Simulation summary

GeSi2C2Sn in #156, +1.8% shear strain between [1-100] and [11-20] by r²SCAN => N(E) within ~0.2 eV of E_F 0.121 states/eV per atom, product of resistivity and electron mean free path, averaged over directions 44.99 10⁻¹⁶ Ω m², ΔE vs. the undeformed cell 1.309 meV/atom, shear stress 1.448 GPa
TaAg2 in #63 by HSE06 => N(E) within ~0.2 eV of E_F 0.401 states/eV per atom
Ba2Au4ZnGaIn2 in #21, -1% biaxial strain in the (001) plane by r²SCAN => N(E) within ~0.2 eV of E_F 0.530 states/eV per atom, ΔE vs. the undeformed cell 0.625 meV/atom, mean in-plane stress σ_∥ (positive = tensile) -0.465 GPa
Au2ZrAl in #123 by HSE06 (remark: doubtful) => N(E) within ~0.2 eV of E_F 0.531 states/eV per atom, Fermi-surface average of v_F 6.584 10⁵ m/s
AgCu8 in #139, +2.4% biaxial strain in the (001) plane by WC (remark: doubtful: the k-mesh, or the interpolation on it, may be too coarse) => N(E) within ~0.2 eV of E_F 0.300 states/eV per atom
Ti2Pt2Au2InAl in P-4m2, on the lattice of Ti2Pt2Cu2InAl by HSE06 => N(E) within ~0.2 eV of E_F 0.390 states/eV per atom
Al5Ge in #65 by WC => N(E) within ~0.2 eV of E_F 0.399 states/eV per atom
Ag2Pt5Cu in I4/mmm by LDA (VWN) (remark: doubtful: the k-mesh, or the interpolation on it, may be too coarse) => N(E) within ~0.2 eV of E_F 0.748 states/eV per atom
Gd2Ni2GeSi in P-6m2 by mBEEF => N(E) within ~0.2 eV of E_F 0.782 states/eV per atom, electron spin polarization in an energy window around E_F -26.02 %, largest local magnetic moment (spin contribution) 6.931 Bohr magnetons
HfTaNbC3 in #156 by HSE06 => N(E) within ~0.2 eV of E_F 0.215 states/eV per atom
SnGe in Pmma, at 4 GPa by SOGGA => N(E) within ~0.2 eV of E_F 0.073 states/eV per atom
CaTiCu2Ge in #119 by optPBE-vdW => N(E) within ~0.2 eV of E_F 0.523 states/eV per atom